Calculated properties

1. amorphous SiO<sub>2</sub> with a surface OH density of 4.1 nm⁻², band of the antisymmetric Si-Cl stretch of Cl bonded to Si (mixed with the motion of the slab's own bonds; the higher in wavenumber of 2 such; one mode per cell) at the reacting site after the step O-H* + SiCl4 → O-SiCl3* + HCl, 1.5 nm² supercell: DFT (PBEsol) (remark: one small patch, and a learned potential made the glass; the product may have lower forms) mean length of the stretching bonds 2.018 Å
2. Ge–H bond scission by OH⁻(aq) in the GeH(GeH<sub>3</sub>)<sub>2</sub>-H cluster model of germanium, 1 further explicit water, etchant at 1 mol/L, an alternative to the lowest path found, direct path with no adduct: PBE0-D3(BJ)/SMD//B3LYP-D4 (remark: this method missed its lab check; with so few waters the separated reactants lie too high, so the etchant seems too reactive; ωB97M-V's barriers for Ge and SiGe are far above those from measured etch rates) Gibbs energy barrier at 25 °C (largest rise from the reactants or any minimum reached first) 107.7 kJ/mol
3. CaTiO<sub>3</sub> crystallized in a perovskite lattice, Pnma phase, (110) film biaxially strained by -2%, pseudocubic setting with a ≤ b: DFT (PBEsol) (remark: the same calculation in PBEsol on the r2SCAN+rVV10 structure missed its lab check) optical permittivity along a 6.25, optical permittivity along b 6.25, optical permittivity along c 6.29
4. Al occupying Cu sites at the (211) twin boundary of θ-CuAl<sub>2</sub>, one antisite atom per 0.74 nm²: r2SCAN meta-GGA (remark: not checked against measurements) segregation energy from a substitutional site in bulk CuAl2 (negative if bound) (most stable site) -0.39 eV